1. freestanding Hf0.5Zr0.5O2 membrane with (001) faces and 6 cation layers, derived from the polar oIII polymorph (Pca2_1), polar axis c, Hf and Zr in alternate planes, at -1.5% biaxial strain, with 1 × (OH⁻ added on the positive face and H⁺ added on the negative face) per 26 Å² cell: r2SCAN+rVV10 (remark: not checked against measurements) mean d(M–O_2c) at the P⁺ surface 1.99 Å, average Bader charge of 2-fold coordinated O on the positive polar surface -1.29 e, mean d(M–O_4c) at the P⁺ surface 2.19 Å, average Bader charge of 4-fold coordinated O on the positive polar surface -1.36 e, mean bond length ⟨d⟩ between OH and its 2 cation neighbours on the face with positive bound charge 2.22 Å, mean Bader charge on OH bonded to 2 cations at the positive polar face -0.70 e
2. freestanding HfO2 membrane with (001) faces and 6 cation layers, derived from the polar oIII polymorph (Pca2_1), c as polar axis, positive polar surface functionalized with OH⁻ and negative one with H⁺, areal density 1 per 26 Å² each: r2SCAN+rVV10 (remark: not checked against measurements) mean cation–O bond length for 2-coordinate O on the negatively polarized surface 2.00 Å, average partial charge (Bader) of O with cation coordination number 2 at the negative polar surface -1.25 e, mean cation–O bond length for 3-coordinate O on the negatively polarized surface 2.16 Å, average partial charge (Bader) of O with cation coordination number 3 at the negative polar surface -1.35 e, mean bond distance to the cations for 2-coordinate OH on the negatively polarised face 2.16 Å, Bader charge averaged over OH species bonded to 2 cations at the surface with negative bound charge -0.68 e